Simulation summary

Formula & Symmetry & System & Method & Remark & Energy of substitution [eV] \\
\hline
Cd3SSe2 & P3m1 & In substituting for Cd (site 3 of 6), 1 in 18 & GGA-PBEsol & - & 0.69 \\
B20 NiSi & P213 & Mg substituting for Ni, 1 in 16 & LDA & doubtful: it includes the strain energy of another functional's geometry & 3.00 \\